DFT results

Q: What does PBEsol (partly with r2SCAN force constants) + T-matrix and Boltzmann transport give for a Sb$_{Mg}$ center in rock-salt magnesium monoxide (charge state +1, free-carrier scattering neglected, defect concentration 1 × 10²⁰ cm⁻³) (remark: the same calculation in r2SCAN missed its lab check on dopants that give free carriers; the defect's scattering is probably a little low)?
A: The κ$_L$ reduction at 300 K is 34 % and the thermal resistivity increment ΔW (300 K) is 9.3 m K/kW.